Calculated properties

According to r²SCAN+U, Ca2W3O8 [Cm] has an optical permittivity ε_opt of 5.55, an ionic dielectric constant of 7.64, a refr. index of 2.36, a birefringence of 0.673, an electronic zero-frequency reflectivity R(0) of 0.163 and an electronic polarizability αe of 23.6 Å³ per formula unit. At the r²SCAN+rVV10 level, CrMo2Se4S2 [Pc] shows a phonon cut-off frequency ν_max of 410 cm^-1, a centroid of the phonon DOS of 222 cm^-1, a Debye temperature θD from the average phonon frequency of 427 K, a width of the largest phonon bandgap of 0 cm^-1, a zero-point energy of 41.4 meV atom⁻¹ and a constant-volume specific heat capacity at 298 K of 0.324 J/g·K. At the HSE06 + spin-orbit coupling level, n-type conduction in Na8SnSi6O18 [R-3m] shows a Seebeck coefficient at 900 K and a carrier concentration of 1e+18 cm⁻³ of -543 uV/K, a Seebeck coefficient at 900 K and a carrier concentration of 1e+19 cm⁻³ of -347 uV/K and a Seebeck coefficient at 900 K and a carrier concentration of 1e+20 cm⁻³ of -163 uV/K. At the r²SCAN and HSE06 level, AlCr5Se8 [F-43m] (remark: signs depend on the cell's orientation) shows a piezoelectric charge constant (d14) of -2.0 pC/N. At the DFT (r2SCAN) level, V4Fe2Si5 [Ibam] shows an average volume per atom of 12.3 A^3/atom. According to r²SCAN+rVV10 and r²SCAN, Cd2Sn2AsP3 [C2] (remark: signs depend on the cell's orientation) has a piezoelectric charge constant (d34) of -1.6 pC/N and a piezoelectric charge constant (d36) of -1.8 pC/N. At the DFT (r2SCAN) level, Na2Dy2B2TeO10 [P2_1/c] shows a single-axis rms displacement u_rms (Na, 298 K) of 0.129 Å, a single-axis rms displacement u_rms (Dy, 298 K) of 0.066 Å, a single-axis rms displacement u_rms (B, 298 K) of 0.076 Å, a single-axis rms displacement u_rms (Te, 298 K) of 0.061 Å and a single-axis rms displacement u_rms (O, 298 K) of 0.088 Å. At the HSE06 + spin-orbit coupling level, hole transport in Ca4Sb2Te [I-42d] shows a peak relaxation-time-normalized power factor at 300 K of 3.4 ×10¹⁰ W/(m K² s), a peak relaxation-time-normalized power factor at 600 K of 10 ×10¹⁰ W/(m K² s) and a peak relaxation-time-normalized power factor at 900 K of 17 ×10¹⁰ W/(m K² s). According to DFT (r2SCAN), MgCd2ZnSe4 [I-4] has a powder SHG coefficient of 15.4 pm/V, a largest nonlinear optical coefficient d with fundamental and second harmonic polarised in the same direction of 21.0 pm/V and a Miller's ratio of 0.142 pm/V. At the DFT (r2SCAN) level, Y2TeO6 [P2_1/c] (at T = 300 K) shows a cubic-to-harmonic force ratio in percent at classical thermal displacements of 14, a four-phonon percentage of the total scattering rate of heat-carrying phonons of 9 and a coherences' conductivity κC as a percentage of total lattice thermal conductivity of 7. According to DFT (r2SCAN), ThPtGa [P-62m] has an electron–phonon mass-enhancement parameter λ of 0.34, a relative contribution of the three lowest phonon branches to λ of 36 %, a Tc of 0.00 K, a superconducting critical temperature Tc (anisotropic calculation) of 0.00 K, an electronic specific heat coefficient γ including electron-phonon enhancement of 3.7 mJ/(K² mol of formula units) and a density of states at the Fermi level for both spins of 0.39 per eV per atom. According to DFT (r2SCAN), K3Ca2RuO6 [C2/m] has a root-mean-square displacement of ruthenium atoms along a at 298 K of 0.059 Å, an rms displacement of Ru along the b axis at 298 K of 0.059 Å, a u_rms,∥c(Ru, 298 K) of 0.066 Å, a root-mean-square displacement of oxygen atoms along a at 298 K of 0.080 Å, an rms displacement of O along the b axis at 298 K of 0.080 Å and a u_rms,∥c(O, 298 K) of 0.083 Å. At the r²SCAN+U level, O 1s core-level photoemission in TiO [P-62m] shows a Fermi-level-referenced binding energy (BE) of 531.61 eV. According to r²SCAN+U, schafarzikite-type NiSb2O4 (at T = 600 K) has a phononic part of the thermal conductivity of 1.6 W/(m K), a κL (isotopically pure) of 1.6 W/(m K), a lattice thermal conductivity of a polycrystal with 100 nm grains of 1.5 W/(m K), a lattice thermal diffusivity of 0.63 mm²/s, a CV of 2.57 MJ/(m³ K) and a heat-capacity-weighted anharmonic phonon linewidth as a percentage of frequency of 5.0. According to DFT (r2SCAN), pyrochlore Sm2Sn2O7 has a static dielectric constant κ of 17.5. According to HSE06 + spin-orbit coupling, Y5ScN6 [C2/m] has a Seebeck coefficient at zero doping and T = 600 K of -359 uV/K and a Seebeck coefficient at zero doping and T = 900 K of -242 uV/K. At the DFT (r2SCAN) level, YAgSe2 [P212121] shows a maximum squared thickness-shear coupling factor of 0.2 %, a largest effective e31 of a substrate-clamped film of 0.12 C/m² and a highest piezoelectric harvester figure of merit of 0.1 GPa. According to r²SCAN + spin-orbit coupling, n-type conduction in NASICON-type AgTi2(PO4)3 (remark: The electrons are so heavy that they may hop rather than move in bands, which the calculation assumes) has a Seebeck coefficient at 300 K and a carrier concentration of 1e+18 cm⁻³ of -756 uV/K, a Seebeck coefficient at 300 K and a carrier concentration of 1e+19 cm⁻³ of -558 uV/K, a Seebeck coefficient at 300 K and a carrier concentration of 1e+20 cm⁻³ of -360 uV/K and a Seebeck coefficient at 300 K and a carrier concentration of 1e+21 cm⁻³ of -169 uV/K. According to r²SCAN+U, MgFeSiO4 [Pnma] has a heat of formation of -2.68 eV per atom. According to r²SCAN+U and HSE06, layered LiCrO2 [R-3m] has an optical permittivity ε_opt of 4.14, an ionic dielectric constant of 8.83, a refr. index of 2.03, a birefringence of 0.326, an electronic zero-frequency reflectivity R(0) of 0.116 and an electronic polarizability αe of 4.26 Å³ per formula unit. At the DFT (r2SCAN) level, SrGeTeO6 [P312] (at T = 600 K) shows a median group velocity of heat-carrying phonons along the direction of lowest thermal conductivity of 1.9 km s⁻¹ and a median lifetime of the phonons responsible for heat conduction along the hardest heat-flow direction of 6.2 ps. At the r²SCAN+rVV10 level, BaPtTe [P6_3/mmc] shows an average self-force constant of Ba of 65 N/m, an average self-force constant of Pt of 67 N/m and an average self-force constant of Te of 120 N/m. At the r²SCAN + spin-orbit coupling level, CuNbO3 [C2/m] (remark: The undoped crystal's own electrons and holes change the coefficient by 10 μV/K or more up to 10¹⁹ per cm³ at 900 K, and the second set's often at heavier doping and lower temperature too. Those values, of which some even have their sign reversed, hang on the gap, and on giving electrons and holes the same relaxation time. r2SCAN usually makes a gap too narrow. HSE06 gives these bands a gap of 2.19 eV; The holes are so heavy that they may hop rather than move in bands, which the calculation assumes) shows an intrinsic carrier concentration at 600 K of 1.8e+16 cm⁻³ and an intrinsic carrier concentration at 900 K of 1.3e+18 cm⁻³. At the r²SCAN+rVV10 and r²SCAN level, WMoTe3Se [P-6m2] shows an elastic constant C11 of 149 GPa, an elastic constant C12 of 32.4 GPa, an elastic constant C13 of 11.3 GPa, an elastic constant C33 of 45.1 GPa and an elastic constant C44 of 17.6 GPa. According to HSE06 + spin-orbit coupling, holes in LaAsO3 [P21/m] has a Seebeck coefficient at 900 K and a carrier concentration of 1e+18 cm⁻³ of 774 uV/K, a Seebeck coefficient at 900 K and a carrier concentration of 1e+19 cm⁻³ of 576 uV/K, a Seebeck coefficient at 900 K and a carrier concentration of 1e+20 cm⁻³ of 378 uV/K and a Seebeck coefficient at 900 K and a carrier concentration of 1e+21 cm⁻³ of 185 uV/K. At the r²SCAN+U and HSE06 level, NiFeO3 [R3] shows a wavenumber ν̃ of the most intense IR line of 474 cm^-1, an integrated intensity of the strongest infrared absorption band of 949 km/mol, a sum of IR intensities of 3478 km/mol and a wavenumber of the highest-lying longitudinal polar phonon of 618 cm^-1. According to hybrid DFT (HSE06), andalusite (Al2SiO5) has an optical permittivity ε_opt of 2.62, a refr. index of 1.62, a birefringence of 0.012, an electronic zero-frequency reflectivity R(0) of 0.056 and an electronic polarizability αe of 7.17 Å³ per formula unit. Experimentally, it has a refractive index of 1.638 (andalusite, single crystal, at 589 nm, mean of principal indices) and a size of the birefringence of 0.01 (andalusite, single crystal, at 589 nm). According to r²SCAN+U, Fe3(BO3)2 [Pnnm] (remark: without LO-TO splitting) has an ω_max(Γ) of 1286 cm^-1. At the r²SCAN + spin-orbit coupling level, fibrous red P [P-1] shows a largest principal value of the undoped σ/τ tensor at 900 K of 0.00015 ×10¹⁸ per Ω m s, an intrinsic conductivity per relaxation time σ/τ at 900 K along the second most conductive axis of 0.00011 ×10¹⁸ per Ω m s and an electrical conductivity divided by relaxation time (undoped, third-best conducting axis, 900 K) of 5.6e-05 ×10¹⁸ per Ω m s. At the hybrid DFT (HSE06) level, O 1s core-level photoemission in scheelite CaWO4 shows a core-electron binding energy (CEBE) measured from the VB top of 526.70 eV. According to r²SCAN+rVV10, Sc2TeSe2 [Immm] (at T = 300 K) has a κL along a of 7.2 W/(m K), a κL along b of 7.8 W/(m K) and a κL,c of 4.6 W/(m K). According to DFT (r2SCAN), CaZr(AsO4)2 [I-4m2] has an average self-force constant of Ca of 188 N/m, an average self-force constant of Zr of 287 N/m, an average self-force constant of As of 790 N/m and an average self-force constant of O of 272 N/m.